Simulation summary

Compound  Symmetry  System  Functional  Remark  Result
AlNi4U  No. 216  neutral Ni-on-Al antisite (Ni_Al), 24-atom host supercell  r²SCAN+rVV10  -  electronic DOS in a window of about ±0.4 eV centered on the Fermi energy 1.222 states/eV per atom
Mo2Si3C5  No. 44  -  PET-MAD-S 1.6 (machine-learned potential)  -  minimum optical phonon frequency ω_min at the Γ point (imaginary modes negative) 108.7 cm^-1
Bi2FeF8  No. 12  neutral F vacancy (V_F) (2-fold site), 33-atom cell, μ_i = μ_i(pure element)  DFT-r2SCAN  -  defect formation energy 4.8 eV
Ag2ZnSnTe4  I-42m  Al substituting for Sn, 1 in 4  DFT-HSE06  -  theoretical largest gap near E_F 0.454 eV; theoretical HOMO-LUMO gap 0.000 eV
Sc4SnN2S  P-6m2  neutral N vacancy, 32-atom cell  BEEF-vdW  -  electronic DOS in a window of about ±0.4 eV centered on the Fermi energy 0.434 states/eV per atom
Cu6Ba2P3(10-10) surface  No. 189  d_slab = 13.3 Å  r²SCAN+SOC  -  vacuum work function 2.5 eV
SrS2O6  No. 146  two-dimensional crystal, number of layers: 1  rVV10  -  cleavage energy 0.1 J/m^2
ZnAg2Sr  No. 160  neutral H interstitial (H_i), 32-atom host supercell  DFT (LDA)  -  electronic DOS in a window of about ±0.4 eV centered on the Fermi energy 0.420 states/eV per atom
Ni2PtFe2Mn  No. 99  -  DFT-PBEsol  not the ground state  electronic DOS in a window of about ±0.4 eV centered on the Fermi energy 0.998 states/eV per atom; spin polarization near E_F -26.91 %; largest local spin magnetic moment μ_spin 3.237 μ_B
Y4Ge2N  No. 139  -  r²SCAN+rVV10  -  electronic DOS in a window of about ±0.2 eV centered on the Fermi energy 0.690 states/eV per atom
L12 Al3Ti  No. 221  Sn atom occupying an Al lattice site (Sn_Al), 1-in-24 replacement  BLYP  doubtful: it includes the strain energy of another functional's geometry  substitution energy 1.7 eV
Zr2Ga  P63/mmc  (10-10) surface, 16.7 Å film  r²SCAN-L  doubtful: it includes the strain energy of another functional's geometry  surface energy per unit area 1.9 J/m^2
ZnCdS2(110) surface  No. 26  d_slab = 3.4 Å  DFT-PBEsol  -  CBM depth below vacuum 3.5 eV
CuPdBaSi(11-20) surface  No. 160  d_slab = 6.3 Å  DFT-r2SCAN  -  average nearest-neighbor distance 2.547 angstrom; slab thickness between the outermost nuclei 5.006 angstrom; shortest interatomic contact 2.339 angstrom
A15 AuV3  -  Lu atom occupying an Au lattice site (Lu_Au), 1-in-8 replacement  DFT (LDA)  doubtful: it includes the strain energy of another functional's geometry  substitution energy 2.1 eV
NbNaK2Se4  No. 121  -  MS2  -  hole conductivity effective mass (directional harmonic mean) 0.940 m_0